Computed values

Formula; Space group; Method; Bulk modulus [GPa]
ordered SrZr₀.₅Ti₀.₅O₃; P4/m, No. 83; rigid-ion Morse (force field); 162
ordered Ta₀.₅Nb₀.₅P; Imm2, No. 44; GGA-PBE; 197
ordered Ta₀.₅Nb₀.₅C; P6̄m2, No. 187; PET-OMAD-S (machine-learned potential); 240
WPN; P3m1, No. 156; r²SCAN; 259
ordered AgBr₀.₂₅Cl₀.₇₅; Pm3̄m, No. 221; PET-OMAD-S (machine-learned potential); 55
VReB₄; P6̄m2, No. 187; MACE-MPA-0 (machine-learned potential); 252
Fe₂PtPd; Cmmm, No. 65; GGA-PBEsol; 215
CdZn4STe4; Imm2; GGA-PBE; 45
ordered Si₂Sn₀.₅Ge₀.₅C; Pm, No. 6; GGA-PBE; 105
Ga6P3SbAs2; C2; GGA-PBE; 65
ordered Ga₀.₈Al₀.₂As; Cm, No. 8; PET-OMat-S (machine-learned potential); 61
Sc₈Cu₃AgAl₄; Pm3̄m, No. 221; SevenNet-l3i5 (machine-learned potential); 80